DFT results

Al$_{2}$SeTe (P$\bar{3}$m1, trigonal) by HSE06+D3 → magnetic moment 0.00 μ_B/atom
BiNdOS$_{2}$ (P4/nmm, tetragonal) by r2SCAN meta-GGA (remark: 4f moments left out) → magnetic moment 0.00 μ_B/atom
Pd2CuAg4Au2 (C2/m) by r²SCAN+rVV10 → magnetic moment 0.00 μ_B/atom
Ba$_{2}$CaO$_{6}$ (Immm, orthorhombic) by r²SCAN+rVV10 → magnetic moment 0.00 μ_B/atom
CsLuTe$_{2}$ (P$\bar{3}$m1, trigonal) by r²SCAN+rVV10 → magnetic moment 0.00 μ_B/atom
BF$_{5}$Hg (C2/c, monoclinic) by r2SCAN meta-GGA → magnetic moment 0.00 μ_B/atom
Al$_{2}$LiPt (Fm$\bar{3}$m, cubic) by r²SCAN+rVV10 → magnetic moment 0.00 μ_B/atom
ErISe (Pmmn, orthorhombic) by rev-vdW-DF2 (remark: 4f moments left out) → magnetic moment 0.00 μ_B/atom
Sr3Cu2P2Se (R-3m) by r²SCAN+rVV10 → magnetic moment 0.00 μ_B/atom
IInO$_{6}$Zn (P4$_{2}$nm, tetragonal) by r²SCAN+rVV10 → magnetic moment 0.00 μ_B/atom
1T-nickel ditelluride by r2SCAN meta-GGA → magnetic moment 0.00 μ_B/atom
AlBe$_{4}$Ni (R3m, rhombohedral) by r2SCAN meta-GGA → magnetic moment 0.00 μ_B/atom
rock-salt cesium bromide (Fm$\bar{3}$m, cubic) by r²SCAN+rVV10 → magnetic moment 0.00 μ_B/atom
LiRhSe$_{2}$ (P$\bar{3}$m1, trigonal) by r2SCAN meta-GGA → magnetic moment 0.00 μ_B/atom
CrUO5(SO4) (P-1) by r²SCAN+rVV10 → magnetic moment 0.00 μ_B/atom
CsPd2TlGe2 (P4mm) by r²SCAN+rVV10 → magnetic moment 0.00 μ_B/atom
Hf4Ni5Sn4 (P-43m) by r2SCAN meta-GGA (remark: the magnetic order is undecided) → magnetic moment 0.02 μ_B/atom
AcCuSe$_{2}$ (Cmc2$_{1}$, orthorhombic) by r2SCAN meta-GGA → magnetic moment 0.00 μ_B/atom
Na2ErI4F (Immm) by r2SCAN meta-GGA (remark: 4f moments left out) → magnetic moment 0.00 μ_B/atom
IrLaP (I4$_{1}$md, tetragonal) by DFT (PBE) → magnetic moment 0.00 μ_B/atom
NaSbF4 (P21/c) by r²SCAN+rVV10 → magnetic moment 0.00 μ_B/atom
MoPTc (Pnma, orthorhombic) by r2SCAN meta-GGA → magnetic moment 0.00 μ_B/atom
OsPZr (P$\bar{6}$2m, hexagonal) by r2SCAN meta-GGA → magnetic moment 0.00 μ_B/atom
K$_{3}$P$_{3}$W (Pnma, orthorhombic) by r²SCAN+rVV10 → magnetic moment 0.00 μ_B/atom
H$_{2}$O$_{5}$Rb$_{2}$Te (P$\bar{1}$, triclinic) by r2SCAN meta-GGA → magnetic moment 0.00 μ_B/atom
Be$_{3}$Cr (Pm$\bar{3}$m, cubic) by DFT (PBE) → magnetic moment 0.00 μ_B/atom
ThCr2Si2-type As$_{2}$Ni$_{2}$Pr (I4/mmm, tetragonal) by r2SCAN meta-GGA (remark: 4f moments left out) → magnetic moment 0.00 μ_B/atom
Br$_{2}$La$_{2}$Te (P$\bar{3}$m1, trigonal) by vdW-DF3-opt2 → magnetic moment 0.00 μ_B/atom
F$_{6}$SnSr$_{2}$ (C2/m, monoclinic) by r²SCAN+rVV10 → magnetic moment 0.00 μ_B/atom
Nb5AlSn3 (P63/mcm) by r2SCAN meta-GGA → magnetic moment 0.00 μ_B/atom
Ag$_{2}$GeTe$_{3}$ (Imm2, orthorhombic) by r²SCAN+rVV10 → magnetic moment 0.00 μ_B/atom
CoLaO$_{6}$Ra$_{3}$ (R$\bar{3}$c, rhombohedral) by r2SCAN meta-GGA → magnetic moment 0.00 μ_B/atom